[DFT (PBEsol)] U3NbSb5 [P63/mcm]: formation energy = -0.3 eV/atom
[r2SCAN meta-GGA] Cr3MnB2 [Fdd2]: formation energy = -0.2 eV/atom
[r2SCAN meta-GGA] CsYNb2O7 [Amm2]: formation energy = -3.0 eV/atom
[r2SCAN+rVV10] Rb3Mo7S14Cl3 [P1]: formation energy = -1.2 eV/atom